With HISS, we obtain for a regular Si-Si bond near the SiO₂/Si₀.₇₅Ge₀.₂₅(001) interface with Si₀.₇₅Ge₀.₂₅ strained to Si (1.5 Å into the Si0.75Ge0.25 from interface 1, total charge 0, reaction: Si-Si + HF → Si-F + H-Si) (remark: one path at one site in one model; not checked against measurements) an energy of the initial state relative to the neutral site alone and HF in the gas of 1.63 eV and an energy of the final state relative to the neutral site alone and HF in the gas of -0.16 eV.